Calculated properties

CaMnAsH (P4/nmm) by PBEsol+SOC -> magnetization M 0.42 μ_B/atom
CoPt<sub>2</sub>Pd (R-3m, #166), (11-20) surface plane, 4.1 Å film by HSE06 -> magnetization M 0.98 μ_B/atom
GdSi, film with its surfaces parallel to the (010) planes, about 8 Å thick, with La for the outermost Gd by HISS -> magnetization M 2.01 μ_B/atom
RbMgCrF<sub>6</sub> (P312, #149), (11-20) surface plane, 10.5 Å film by TASK -> magnetization M 0.33 μ_B/atom
MnIr<sub>4</sub> (I4/m, #87) by PBEsol (remark: not the ground state) -> magnetization M 0.37 μ_B/atom
ordered Mn<sub>2</sub>Ga<sub>0.5</sub>Al<sub>0.5</sub>, film with its surfaces parallel to the (100) planes, about 8 Å thick ({110} on the underlying tetragonal axes), with Si for the outermost Al by r2SCAN -> magnetization M 1.96 μ_B/atom
YFe<sub>4</sub>Ge<sub>2</sub> (P4<sub>2</sub>/mnm, #136), (100) surface plane, 3.6 Å film by HSE06 -> magnetization M 1.57 μ_B/atom
HfCo<sub>4</sub>As<sub>2</sub> (P4<sub>2</sub>/mnm, #136), (100) surface plane, 7.0 Å film by PBEsol -> magnetization M 0.67 μ_B/atom
Fe2Mo (P63/mmc), (10-10) surface, 4.0 Å film by r2SCAN -> magnetization M 1.98 μ_B/atom
TiNb<sub>2</sub>V (F-43m, #216), (110) surface plane, 4.5 Å film by BEEF-vdW -> magnetization M 0.53 μ_B/atom
FePdNi (I4mm), (100) surface, 6.5 Å film by r2SCAN -> magnetization M 1.42 μ_B/atom
MnAl (Pm-3m, #221), (110) surface plane, 6.2 Å film by r2SCAN -> magnetization M 1.80 μ_B/atom